{"formula": "initially bare Al(110), after adsorbing 1.1 Cl per nm²", "case": "0.90 nm² cell", "xc": "r2SCAN+rVV10", "remark": "from a provisional projection", "mean ICOHP of the intact back bonds to Al before the modification (surface Al bonded to 1 Cl of the added atoms) [eV]": -2.21, "mean ICOHP of the intact back bonds to Al after the modification (surface Al bonded to 1 Cl of the added atoms) [eV]": -1.92}
{"formula": "initially bare a-Al2O3 with 7.2 HCl adsorbed per nm²", "case": "1.11 nm² cell", "xc": "r2SCAN+rVV10", "remark": "a rebuilt layer, which a real surface needn't reach; from a provisional projection; one patch of a glass that a learned potential made", "mean ICOHP of the intact back bonds to Al before the modification (lifted surface O bonded to 1 H of the added atoms) [eV]": -7.73, "mean ICOHP of the intact back bonds to Al after the modification (lifted surface O bonded to 1 H of the added atoms) [eV]": -5.07}
{"formula": "pristine AlN(10-10) after adsorption of 4.3 HBr/nm²", "case": "0.93 nm² cell", "xc": "r2SCAN+rVV10", "remark": "from a provisional projection", "mean ICOHP of the intact back bonds to Al before the modification (surface N bonded to 1 H of the added atoms) [eV]": -6.81, "mean ICOHP of the intact back bonds to Al after the modification (surface N bonded to 1 H of the added atoms) [eV]": -5.51}
{"formula": "I-covered RuAl(110) at a coverage of 1.0 I atoms/nm², starting from the clean surface", "case": "1.00 nm² cell", "xc": "r2SCAN+rVV10", "remark": "from a provisional projection; its electronic state is in doubt; r2SCAN+rVV10's magnetism here may be an artefact", "mean ICOHP of the intact back bonds to Al before the modification (surface Ru bonded to 1 I of the added atoms) [eV]": -1.94, "mean ICOHP of the intact back bonds to Al after the modification (surface Ru bonded to 1 I of the added atoms) [eV]": -1.84}